r²SCAN predicts that Hf₅AuZn₄ intermetallic (P4/mmm, no. 123) has a nearest neighbours (Hf–Zn) of 2.84 Å and a nearest neighbours (Hf–Au) of 2.93 Å.
r²SCAN predicts that HfTa₂Mn₉ intermetallic (R-3m, no. 166) has a magnetic moment of 0.0 μB per atom.
r²SCAN+U predicts that Ca2NpMoO6 (P21/c) has a mean Bader charge (Ca) of 1.60 e, a mean Bader charge (Np) of 2.61 e, a mean Bader charge (Mo) of 2.01 e and a mean Bader charge (O) of -1.30 e.
r²SCAN+U+rVV10 gives potassium vanadium chloride (K₃V₂Cl₉) (P6₃/mmc, no. 194) a magnetisation of 0.13 T.
r²SCAN+U shifted to the HSE06 gap predicts that LiVHP₂O₈ (P2₁, no. 4) has a refractive index at 589 nm (at 14° from c) of 1.82, a refractive index at 589 nm (along b) of 1.86 and a refractive index at 589 nm (at 29° from a) of 2.04.
r²SCAN shifted to the HSE06 gap gives Al₆Cd₄O₁₂S (I-43m, no. 217) an onset of direct absorption at 10 per μm of 4.93 eV, a direct absorption at 589 nm of 0.00 per μm and an efficiency of an ideal solar cell 0.5 μm thick by direct absorption of 0.0 %.
r²SCAN+rVV10 predicts that sodium thallium neptunium sulfide (NaTl₂NpS₄) (P2/m, no. 10) has an effective density of valence states at 300 K of 1.4e+19 per cm³, a distance to the next valence band of its spin of 0.66 eV and a distance to the valence top of the other spin of 0.19 eV.
r²SCAN gives LiSn(CO3)(PO4) (P21/m) an electron density of states mass of 0.76 m_e, an effective density of conduction states at 300 K of 1.7e+19 per cm³, a distance to the next conduction band of 0.84 eV, a hole mass of 14 m_e, a hole density of states mass of 20 m_e and an effective density of valence states at 300 K of 2.2e+21 per cm³.
r²SCAN gives vanadium platinum nitride (V₃PtN) (Pm-3m, no. 221) a magnetic moment of 0.0 μB per atom.
r²SCAN gives europium silver tin sulfide (EuAg₂SnS₄) (I222, no. 23) a volume of 24 Å³ per atom.
r²SCAN predicts that RhPd15Cu4 (P4/mmm) has a calculated band gap of 0.0 eV.
r²SCAN gives titanium palladium germanide (Ti₂Pd₈Ge) (Immm, no. 71) a quadrupole coupling size (Ge) of 33.1 MHz and a highest NQR line (Ge) of 5.24 MHz.
HSE gives Fe₃O₂F₄ (Cmmm, no. 65) a calculated band gap of 1.4 eV.
r²SCAN+rVV10 predicts that chlorofluoromethane (P2₁, no. 4) has an electron effective mass of 4.00 electron masses.
r²SCAN+rVV10 predicts that C26H26Br2N4O2 (P-1) has a distance to the next valence band of 0.21 eV.
r²SCAN predicts that PdAsO₄ (Cm, no. 8) (remark: elastically unstable) has a density of 6.17 g/cm³.